First-principles data

compound  space group  system  functional  result
Hf3 N6 Nb2 W1  Cmmm  -  PBEsol  electronic density of states near the Fermi level (within about 0.4 eV) 0.433 states/eV per atom
Ga5AlN6  R3  -0.5% uniaxial strain along [0001]  r2SCAN  conduction-band effective mass 0.21 mₑ